Calculations on Cu$_{2}$SiSe$_{2}$Te (Imm2) with r2SCAN-L (remark: doubtful: the gap is so narrow that the bands may be inverted) yield an electron band mass of 0.27 m0. With DFT-PBEsol, we obtain for Zr$_{3}$PtAl$_{3}$Si$_{2}$ (P-62m) an E$_{form}$ of -0.85 eV per atom. Calculations on Sc$_{5}$Al$_{2}$N$_{7}$ (R-3m) with hybrid DFT (HSE06) yield a calculated band gap of 1.32 eV. Calculations on K2PdSe2 (Cmc21) with BLYP (remark: doubtful: it includes the strain energy of another functional's geometry) yield an E$_{form}$ of -0.94 eV per atom. With DFT-PBEsol, we obtain for HfRu$_{2}$Ge (P4/mmm) an E$_{form}$ of -0.62 eV per atom. With r2SCAN+rVV10, we obtain for MoSn$_{2}$S$_{6}$ (R-3) a volume of 21.9 Å³/atom. Calculations on L12 TiAl$_{3}$ (Pm-3m) (-0.5% biaxial strain in the (001) plane) with PET-MAD-S 1.6 (machine-learned potential) yield a volume of 15.4 Å³/atom. Calculations on Ca$_{2}$ZnGa (Fm-3m) with DFT-PBEsol (remark: doubtful: two programs disagree under PBEsol) yield a room-temperature resistivity of 25.3 micro-ohm cm. With DFT-PBEsol, we obtain for CrB$_{3}$ (R-3m) a volume of 7.8 Å³/atom. With hybrid DFT (HSE06), we obtain for Cd$_{4}$Zn$_{2}$Se$_{3}$STe$_{2}$ (C2) a volume of 28.3 Å³/atom. With r2SCAN+SOC, we obtain for B2 CoSi a largest atomic spin magnetic moment of 0.940 μ_B and a largest orbital moment magnitude on any atom of 0.017 μ_B. With r2SCAN0, we obtain for bct Si (I4/mmm) (at 6 GPa) a calculated band gap of 1.26 eV. Measurements on Si (diamond-type) at ambient pressure find a band gap of 1.1 eV (indirect). With DFT (LDA), we obtain for K$_{5}$AuI$_{4}$ (I4/mmm) an electron band mass of 0.55 m0. With GAM, we obtain for PbHg4Se2Te3 (R3m) (remark: without LO-TO splitting) a highest Γ-point phonon frequency of 130 cm^-1. Calculations on NaAg$_{3}$SiSe$_{4}$ (P-43m) (on the lattice of NaAg3TiSe4) with hybrid DFT (HSE06) yield a calculated lowest direct bandgap of 1.353 eV. Calculations on rock-salt AgBr with DSH yield a calculated lowest direct bandgap of 4.403 eV. In experiments on AgBr (phase not stated), the smallest direct gap is 4.44 eV (4.2 K, exciton peak plus binding energy, optical absorption). With DFT (LDA), we obtain for YIr$_{4}$In (F-43m) a volume of 16.9 Å³/atom. Calculations on Ga$_{7}$NAs$_{6}$ (R3) with DFT-PBEsol yield an elastic stiffness c33 of 161.2 GPa, an elastic stiffness c44 of 41.26 GPa, a ν (Hill average) of 0.252, a calculated Vickers hardness (empirical relation) of 7.035 GPa, a longitudinal sound speed in the polycrystalline material of 5.057 km s⁻¹ and a polycrystalline transverse sound velocity of 2.913 km s⁻¹. Calculations on Cs$_{2}$AgTaSe$_{4}$ (Fddd) (+2% uniaxial strain along [010], other dimensions held) with DFT (r2SCAN) yield a lowest zone-center optical phonon frequency (negative if imaginary) of 12.46 cm^-1. Calculations on ZrVSe$_{3}$Te (P3m1) with r2SCAN+rVV10 yield a DOS near E$_{F}$ (about ±0.2 eV) of 0.371 states/eV per atom, a spin polarization P close to the Fermi level of 74.26 % and a largest atomic spin magnetic moment of 1.526 μ_B. Calculations on HfVF$_{6}$ (Fm-3m) with DFT (r2SCAN) (remark: without LO-TO splitting) yield a highest Γ-point phonon frequency of 653 cm^-1. Calculations on B33 HfNi with DFT (r2SCAN) yield a volume of 16.0 Å³/atom. Calculations on B$_{7}$PSb$_{6}$ (I-4m2) with PBEsol+D3 (remark: doubtful: it includes the strain energy of another functional's geometry) yield an E$_{form}$ of 0.29 eV per atom. With revPBE0, we obtain for BeHgCdTe3 (Imm2) (on the lattice of BeHgZnTe3) (remark: without LO-TO splitting) a highest Γ-point phonon frequency of 455 cm^-1.